| formula | space group | functional | result |
|---|---|---|---|
| CaIrGaSn | Cmc21 | DFT-r2SCAN | Ga quadrupolar coupling magnitude 37.1 MHz; highest NQR transition frequency for Ga 18.6 MHz; zz component of the Sn electric-field-gradient tensor in its principal axis system 12.6 ×10²¹ V/m²; tin electric field gradient (EFG) asymmetry parameter 0.13 |
| CaSc2Ni9 | R-3m | DFT-r2SCAN | Sc quadrupolar coupling magnitude 4.53 MHz; highest NQR transition frequency for Sc 0.970 MHz |
| SrIn2Al2 | I4/mmm | DFT-r2SCAN | Al quadrupolar coupling magnitude 5.73 MHz; highest NQR transition frequency for Al 1.72 MHz |
| orthorhombic SrCaPt2Zn | Imm2 | DFT-r2SCAN | Ca quadrupolar coupling magnitude 2.41 MHz; highest NQR transition frequency for Ca 0.463 MHz; zz component of the Zn electric-field-gradient tensor in its principal axis system 9.50 ×10²¹ V/m²; zinc electric field gradient (EFG) asymmetry parameter 0.65; Zn quadrupolar coupling magnitude 28.0 MHz; highest NQR transition frequency for Zn 7.86 MHz |